First-principles data

* Nb3Tc [P4/mmm]: r²SCAN volume 16.9 Å³ per atom